{"compound": "zavaritskite (BiFO)", "space_group": "P4/nmm", "method": "HSE", "theoretical energy gap [eV]": 4.51, "observed": "band gap 3.4 eV"}
{"compound": "FeO4SiSr", "space_group": "I-4", "method": "r2SCAN+rVV10", "theoretical energy gap [eV]": 1.41}
{"compound": "MgMnF6", "space_group": "R-3", "method": "HSE", "theoretical energy gap [eV]": 5.21}
{"compound": "MnNiTe", "space_group": "F-43m", "method": "r²SCAN", "theoretical energy gap [eV]": 0.00}
{"compound": "C7Cs2N10", "space_group": "P1", "method": "HSE", "theoretical energy gap [eV]": 3.35}
{"compound": "Cl4MgRb2", "space_group": "I4/mmm", "method": "HSE", "theoretical energy gap [eV]": 6.37}
{"compound": "BaAgSF", "space_group": "P4/nmm", "method": "GW (G₀W₀@HSE06)", "theoretical energy gap [eV]": 3.08}
{"compound": "F2Sr", "space_group": "P4_2/mnm", "method": "HSE", "theoretical energy gap [eV]": 8.40}
{"compound": "TaPO2N2", "space_group": "Fdd2", "method": "r2SCAN+rVV10", "theoretical energy gap [eV]": 2.75}
{"compound": "CdPoO3", "space_group": "R3c", "method": "HSE", "theoretical energy gap [eV]": 3.69}
{"compound": "Ca2Cl4Cu3O2", "space_group": "I4/mmm", "method": "r2SCAN+rVV10", "theoretical energy gap [eV]": 0.73}
{"compound": "OS2Y2", "space_group": "P2_1/c", "method": "HSE", "theoretical energy gap [eV]": 3.58}